Simulation summary

DFT (PBE) predicts that Ti2Rh3Co3 [No. 115] has a cell parameter a of 3.718 Å and a lattice parameter c of 7.478 Å.
r²SCAN+D3(BJ) predicts that the point defect Bi_Sn (site 4 of 4) in ordered SnS1.75Se0.25 [No. 6] (site fraction 1/8) has a cell parameter a of 6.415 Å, a unit-cell edge length b of 3.712 Å, a lattice parameter c of 11.96 Å, an average nearest-neighbor distance at the 6-coordinate dopant site of 2.719 Å and a ΔV/V (per-atom volumes) of 1.368 %.
DFT (PBEsol) predicts that the point defect In_Ag in AgCuAl2 [No. 187] (doped with 11.1% indium) has a cell parameter a of 2.881 Å, a lattice parameter c of 8.386 Å, an average nearest-neighbor distance at the 12-coordinate dopant site of 2.908 Å and a ΔV/V (per-atom volumes) of 2.185 %.
DFT (PBEsol) predicts that the point defect Ge_Al (8-fold site) in MnNi3Al4 [No. 123] (doped with 6.25% germanium) has a cell parameter a of 2.820 Å, a lattice parameter c of 12.02 Å, an average nearest-neighbor distance at the 8-coordinate dopant site of 2.456 Å and a ΔV/V (per-atom volumes) of 0.106 %.
DFT (PBEsol) gives La2Y2N3F3 [No. 6] a cell parameter a of 6.052 Å, a unit-cell edge length b of 3.737 Å, a lattice parameter c of 6.996 Å and a ∠(a, c) of the conventional cell of 91.65 degrees.
DFT (PBEsol) gives the point defect Zn_Si in LaAlSi [No. 109] (site fraction 1/10) a cell parameter a of 4.276 Å, a lattice parameter c of 14.69 Å, an average nearest-neighbor distance at the 3-coordinate dopant site of 2.438 Å and a ΔV/V (per-atom volumes) of 0.702 %.
DFT (PBE) gives the point defect Al_Si (next to 4 C) in ordered Si1.5Ge0.5C [No. 119] (site fraction 1/15) a cell parameter a of 3.282 Å, a lattice parameter c of 15.01 Å, an average nearest-neighbor distance at the 4-coordinate dopant site of 2.058 Å and a ΔV/V (per-atom volumes) of 0.800 %.
DFT (PBE) predicts that the point defect Pt_Au in hcp gold (site fraction 1/36) has a cell parameter a of 2.914 Å, a lattice parameter c of 4.867 Å, an average nearest-neighbor distance at the 12-coordinate dopant site of 2.917 Å and a ΔV/V (per-atom volumes) of -0.443 %.
r2SCAN meta-GGA predicts that the point defect O_N (site 2 of 6) in In2Ga3AlN6 [No. 156] (site fraction 1/18) has a cell parameter a of 3.289 Å, a lattice parameter c of 16.21 Å, an average nearest-neighbor distance at the 4-coordinate dopant site of 2.056 Å and a ΔV/V (per-atom volumes) of 0.707 %.
DFT (PBEsol) predicts that Na substituting for Li in LiAlO2 [P41212] (1 in 8) has a cell parameter a of 5.203 Å, a lattice parameter c of 6.368 Å, an average nearest-neighbor distance at the 4-coordinate dopant site of 2.197 Å and a ΔV/V (per-atom volumes) of 2.799 %.
DFT (PBE) gives Bi substituting for Ir (site 1 of 2) in WIr3O8 [Immm] (1 in 6) a cell parameter a of 6.467 Å, a unit-cell edge length b of 6.571 Å, a lattice parameter c of 6.593 Å, an average nearest-neighbor distance at the 6-coordinate dopant site of 2.239 Å and a ΔV/V (per-atom volumes) of 4.653 %.
DFT (PBE) predicts that K2CuAs [No. 63] has a cell parameter a of 10.15 Å, a unit-cell edge length b of 7.622 Å, a lattice parameter c of 5.960 Å, a density ρ of 3.121 g/cc, an average nearest-neighbor distance ⟨dNN⟩ of 2.892 Å and a min. internuclear distance of 2.357 Å.
r2SCAN meta-GGA predicts that RhTe2 [Pa-3] has a cell parameter a of 6.500 Å, a density ρ of 8.660 g/cc, an average nearest-neighbor distance ⟨dNN⟩ of 2.684 Å and a min. internuclear distance of 2.684 Å. In experiments on it, a = 6.441 Å (pyrite, low form) and the density is 8.89 g/cm³ (pyrite, polycrystal, X-ray density from lattice parameter).
r2SCAN meta-GGA predicts that the point defect In_Sn in TiSn3S8 [No. 166] (site fraction 1/6) has a cell parameter a of 7.434 Å, a lattice parameter c of 17.41 Å, an average nearest-neighbor distance at the 6-coordinate dopant site of 2.627 Å and a ΔV/V (per-atom volumes) of 0.388 %.
PBE+D3(BJ) predicts that WSSe [Pm] has a cell parameter a of 5.568 Å, a unit-cell edge length b of 3.217 Å and a lattice parameter c of 12.49 Å.
DFT (PBE) predicts that a sheet of PbSnI2Br2 has a cell parameter a of 4.518 Å, a unit-cell edge length b of 7.817 Å, an average nearest-neighbor distance ⟨dNN⟩ of 3.111 Å, a separation of the outermost nuclei along the surface normal of 3.885 Å, an average distance from Br to its 3 nearest neighbors of 3.054 Å and an average distance from I to its 3 nearest neighbors of 3.251 Å.